* Ge(100)-(2×1), with one H on each dimer atom, after replacing 1.6 H per nm² by F, removal of one surface atom as GeF(g), 1.28 nm² cell: rev-vdW-DF2//r2SCAN+rVV10 (remark: not checked against measurements; an upper bound) removal energy (at the easiest site found, with any ligands taken from the surface) 4.25 eV
* RuSi (Pm-3m), dissolved Ag, rich limits set by the pure elements or spontaneous vacancies, ignoring other compounds: RPBE on r2SCAN geometries (remark: the same calculation in r2SCAN missed its lab check; may not be converged with the cell's size; this route is in doubt) equilibrium activation energy of diffusion by Ru vacancies, from its most stable site (Ru-rich) 5.40 eV, equilibrium activation energy of diffusion by Si vacancies, from its most stable site (Ru-rich) 2.30 eV, equilibrium activation energy of diffusion by Ru vacancies, from its most stable site (Si-rich) 3.98 eV, equilibrium activation energy of diffusion by Si vacancies, from its most stable site (Si-rich) 2.77 eV
* bare, unpassivated (10-10) AlN, C atom (in C2H6N; bonded to 3 H and N; C-N 1.42 Å) of reacted W(NtBu)2(NMe2)2 (split into C10H24N3W (on Al and N) and C2H6N (on Al)), 0.59 nm⁻² coverage: r2SCAN on r2SCAN+rVV10 geometries (remark: other products may be lower) Bader charge of C (ground state) 0.38 e, Bader charge of C (with the core hole, counting its charge) -0.73 e, adsorbate's gain of Bader electrons with the core hole (which overstates the charge transfer) 0.16
* thermal ALD of HfSi on Si-terminated HfSi(210) (axes b < c < a) from HfF4, then SiHCl3, then H2, doses: 10 Pa for 2 s then 100 Pa for 10 s then 100 Pa for 10 s, with 5 s purges: a mean-field microkinetic model on r2SCAN+rVV10//rev-vdW-DF2 (worse than guessing on published processes) (remark: this model missed its lab check; some by-products' volatility is assumed; no growth of HfSi; that may be false, as this functional puts deposition too far uphill; the amount may depend on the film's assumed reach) net Hf growth per cycle (300 °C) 0.00 atoms/nm², net Si growth per cycle (300 °C) 0.00 atoms/nm²
* bare alpha-quartz SiO2 (0001) with a siloxane (Si–O–Si) bridged termination, C atom (in C3H8N; bonded to 3 H and C) of the adsorbed product of the step Hf(NEtMe)4 → Hf(NEtMe)3* + NEtMe*, 0.70 nm⁻² coverage: r2SCAN on r2SCAN+rVV10 geometries (remark: the product may have lower forms) Bader charge of C (ground state) -0.02 e, Bader charge of C (with the core hole, counting its charge) -1.12 e, adsorbate's gain of Bader electrons with the core hole (which overstates the charge transfer) 0.09
* bare monoclinic HfO2(001), C atom (in C2H5; bonded to 3 H and C) of reacted AlEt3 (split into C4H10Al (on Hf and O) and C2H5 (on Hf)), coverage 0.95 per nm²: HSE06 ΔSCF on r2SCAN+rVV10 geometries (remark: its lab check passed, but had no case like this; the surface is metastable, as it has a lower form; other products may be lower) core-level C 1s binding energy (from the vacuum level of the adsorbate-free surface, calibrated to one measured line) 289.62 eV
* Al at the Rh(111)/α-quartz SiO2(0001) coincidence interface with O-terminated SiO2, area per solute 0.81 nm², supercell with 13:4 surface cells, rotation angle 13.9°, in-plane strains in SiO2 of -1.5% and -1.5%: PBEsol (remark: the same calculation in r2SCAN missed its lab check; an idealized interface, with no sites tried inside the SiO2; may depend strongly on the coverage; the fracture surfaces are metastable; the bare oxygen-rich face may have a lower form) Rice-Wang change in the work of separation per solute atom (negative if embrittling) (solute on the Rh fracture surface) 1.71 eV
* amorphous In-Ga-Zn-O (In:Ga:Zn = 3:1:2), In atom (bonded to 5 O and 1 H; to 6 O without the defect; 2.06 Å from the defect) at an O vacancy holding one H (charge -1; as H on metal; the missing O was bonded to 1 In and 2 Zn; nearest metals Zn at 1.8 Å, Zn at 2.0 Å, In at 2.1 Å, In at 3.3 Å and Ga at 3.4 Å): r2SCAN (remark: such values missed their lab check, which had only other elements; a learned potential made the glass; it may ionize in a larger cell; metals trap two of the electrons, and in HSE06 such forms are almost never as stable as charge +1) quadrupole coupling C_Q of ¹¹⁵In -198 MHz, field-gradient asymmetry η 0.19
* baddeleyite (zirconium dioxide), Ni-for-Zr substitution (Ni_Zr), overall spin moment 1 μB when the defect charge is -1, 2 μB when it is -2: HSE06 (remark: the host also self-traps holes; such energies were too low in their lab check) vertical emission energy if radiative (hole capture at charge -2) 0.34 eV, vertical photoionization energy (hole release from charge -1) 2.67 eV
* bare Si(100), with buckled dimers (p(2×2)), band of the Hf-Cl stretch of Cl bonded to Hf (the higher in wavenumber of 2 such; one mode per cell) at the reacting site before the step HfCl3* → HfCl2* + Cl* (earlier: HfCl4 dissociates at its bond to Cl), 1.2 nm² cell: PBEsol (remark: not checked against measurements) infrared intensity (per cell, field normal to the surface) 18 km/mol
* amorphous In-Zn-O with In:Zn = 5:1, O atom (bonded to 3 In and 1 Zn; 3.93 Å from the defect) at an O vacancy with one H 2.3 Å away (charge -1; as H on metal; the missing O was bonded to 1 In and 2 Zn; the metals nearest to the vacant site are Zn at 1.5 Å, Zn at 1.6 Å, In at 1.8 Å, In at 3.0 Å and In at 3.7 Å): HSE06 on r2SCAN geometries (remark: such values missed their lab check; a learned potential made the glass; it may ionize in a larger cell; metals trap two of the electrons, and in HSE06 such forms are almost never as stable as charge +1) quadrupole coupling C_Q of ¹⁷O 3.56 MHz
* amorphous Ga-Zn-O with Ga:Zn = 5:1, O atom (bonded to 2 Ga and 1 Zn; 3.76 Å from the defect) at interstitial H (charge -1; as a hydroxyl; nearest metals Ga at 2.4 Å, Ga at 2.6 Å, Zn at 2.6 Å, Ga at 2.7 Å and Zn at 2.9 Å): HSE06 on r2SCAN geometries (remark: such values missed their lab check; a learned potential made the glass; metals trap two of the electrons; includes a lasting rearrangement of the glass) quadrupole coupling C_Q of ¹⁷O 4.99 MHz